When an In atom (bonded to 6 O; 3.57 Å from the defect) at an O vacancy (charge +2; the missing O was bonded to 2 In and 1 Zn; nearest metals Zn at 1.5 Å, In at 2.1 Å, Zn at 2.7 Å, In at 2.9 Å and Zn at 3.1 Å) in amorphous oxide of In and Zn in the atomic ratio 2:1 is calculated with DFT-r2SCAN (remark: such values missed their lab check, which had only other elements; a learned potential made the glass), the nuclear quadrupole interaction constant C_Q(¹¹⁵In) is -149 MHz and the quadrupolar asymmetry parameter η<sub>Q</sub> is 0.84.
When an In atom (bonded to 5 O; 3.24 Å from the defect) at an O vacancy holding two H (charge +2; as one H on metal and a hydroxyl; the missing O was bonded to 2 In and 1 Zn; nearest metals Zn at 1.9 Å, In at 2.3 Å, In at 2.5 Å, Zn at 2.7 Å and In at 3.4 Å) in amorphous oxide of In and Zn in the atomic ratio 5:1 is calculated with DFT-r2SCAN (remark: such values missed their lab check, which had only other elements; a learned potential made the glass), the nuclear quadrupole interaction constant C_Q(¹¹⁵In) is -172 MHz and the quadrupolar asymmetry parameter η<sub>Q</sub> is 0.35.
We ran DFT-r2SCAN on an In atom (bonded to 6 O at 2.13 to 2.22 Å) in amorphous In-Ga-Zn oxide (In:Ga:Zn = 3:1:1) (defect-free, quenched sample 7) (remark: such values missed their lab check, which had only other elements; a learned potential made the glass) and found that its nuclear quadrupole interaction constant C_Q(¹¹⁵In) is -57 MHz and its quadrupolar asymmetry parameter η<sub>Q</sub> is 0.84.
We ran DFT-r2SCAN on an In atom (bonded to 4 O; to 5 O without the defect; 3.90 Å from the defect) at an O vacancy (charge 0; the missing O was bonded to 1 In, 1 Ga and 2 Zn; nearest metals Ga at 1.3 Å, Zn at 1.8 Å, Zn at 1.9 Å, In at 2.4 Å and In at 3.3 Å) in amorphous In-Ga-Zn-O (In:Ga:Zn = 2:3:1) (remark: such values missed their lab check, which had only other elements; a learned potential made the glass) and found that its nuclear quadrupole interaction constant C_Q(¹¹⁵In) is 665 MHz and its quadrupolar asymmetry parameter η<sub>Q</sub> is 0.19.
We ran LAK on r2SCAN geometries on an In atom (bonded to 5 O; 2.98 Å from the defect) at interstitial H (charge +1; as a hydroxyl; nearest metals Zn at 2.4 Å, Zn at 2.4 Å, In at 2.6 Å, Ga at 2.7 Å and In at 2.9 Å) in amorphous In-Ga-Zn-O (In:Ga:Zn = 5:1:6) (remark: such values missed their lab check, which had only other elements; a learned potential made the glass) and found that its nuclear quadrupole interaction constant C_Q(¹¹⁵In) is 197 MHz.
When an In atom (neighbours O at 2.08, 2.10, 2.14 and 2.30 Å; H at 1.88 Å; nearest metal In at 3.29 Å; 1.88 Å from the defect) at an O vacancy holding two H (charge +2; as one H on metal and a hydroxyl; the missing O was bonded to 3 In; nearest metals In at 2.2 Å, In at 2.3 Å, In at 2.4 Å, In at 3.2 Å and In at 3.2 Å) in am-In<sub>2</sub>O<sub>3</sub> is calculated with DFT-r2SCAN (remark: such values missed their lab check, which had only other elements; a learned potential made the glass), the nuclear quadrupole interaction constant C_Q(¹¹⁵In) is 363 MHz and the quadrupolar asymmetry parameter η<sub>Q</sub> is 0.26.
When an In atom (bonded to 5 O; 3.52 Å from the defect) at an O vacancy holding one H (charge +1; as H on metal; the missing O was bonded to 3 In; nearest metals In at 2.0 Å, In at 2.5 Å, In at 3.2 Å, In at 3.3 Å and Ga at 3.5 Å) in amorphous In-Ga-Zn-O (In:Ga:Zn = 3:2:1) is calculated with LAK on r2SCAN geometries (remark: such values missed their lab check, which had only other elements; a learned potential made the glass), the nuclear quadrupole interaction constant C_Q(¹¹⁵In) is -126 MHz.
We ran DFT-r2SCAN on an In atom (bonded to 6 O; 3.91 Å from the defect) at an O vacancy holding two H (charge 0; as two H on metals; the missing O was bonded to 3 In and 1 Ga; nearest metals In at 2.1 Å, Ga at 2.2 Å, In at 2.3 Å, In at 2.4 Å and In at 3.3 Å) in amorphous oxide of In and Ga in the atomic ratio 3:1 (remark: such values missed their lab check, which had only other elements; a learned potential made the glass) and found that its nuclear quadrupole interaction constant C_Q(¹¹⁵In) is -161 MHz and its quadrupolar asymmetry parameter η<sub>Q</sub> is 0.82.
When an In atom (bonded to 7 O at 2.11 to 2.46 Å) in amorphous oxide of In and Ga in the atomic ratio 2:1 (pristine, quenched model 5) is calculated with DFT-r2SCAN (remark: such values missed their lab check, which had only other elements; a learned potential made the glass), the nuclear quadrupole interaction constant C_Q(¹¹⁵In) is 122 MHz and the quadrupolar asymmetry parameter η<sub>Q</sub> is 0.84.